Simulation summary

| formula | space group | case | functional | result |
|---|---|---|---|---|
| Ti3C2Si | P6_3/mmc | Sb substituting for Si, 1 of 8 replaced | DFT-r2SCAN | ΔE_sub 0.4 eV |
| (110)-oriented Sr3BeN2O surface | P4/mmm | 5.3 Å slab | r²SCAN+rVV10 | ionization potential 2.8 eV |
| Ba3TaSn2O9 | P4/mmm | N substituting for O (site 4 of 4), 1 in 18 | DFT-r2SCAN | density of electronic states g(E) within roughly 0.4 eV on either side of the Fermi level 0.044 states/eV per atom |
| rock-salt InAs | - | - | DFT (LDA) | density of electronic states g(E) within roughly 0.4 eV on either side of the Fermi level 0.559 states/eV per atom |
| In6AlSb7 | I-4m2 | neutral Sb vacancy (site 4 of 4), 28-atom cell, from the pure elements | DFT-r2SCAN | formation energy E_f 2.3 eV |
| V12Ge3As | Fm-3 | - | PBEsol+DMFT | largest long-lived d-shell local moment in the paramagnetic state 0.272 Bohr magnetons; highest instantaneous on-site magnetic moment of the d electrons 1.882 Bohr magnetons; mass enhancement factor 1.313 |
| NiCuAl3 | R3m | (11-20) surface, 4.2 Å film | DFT (LDA) | computed E_g 0.0 eV |
| ScPtAgIn intermetallic | F-43m | (110) facet, 11.6 Å slab | DFT (LDA) | work function φ 4.4 eV |